Computed values

| Compound | System | Functional | Remark | Interatomic distance between bonded Zn and C atoms [Å] | Shortest Zn–O bond length to the surface [Å] | Zn-O bond length to surface (max) [Å] | Vertical offset Δz from the highest non-H atom of the pre-adsorption surface [Å] |
|---|---|---|---|---|---|---|---|
| hydroxylated monoclinic HfO2(-111), with 2.3 terminal OH, 2.3 bridging OH and 2.3 H2O per nm² | Zn atom (in C2H5Zn; bonded to C, and to 3 O of the surface) of the adsorbed product of the step O-H* + ZnEt2 → O-ZnEt* + C2H6, coverage 0.76 per nm² | r2SCAN+rVV10 | the product may have lower forms | 1.96 | 1.96 | 2.27 | 0.4 |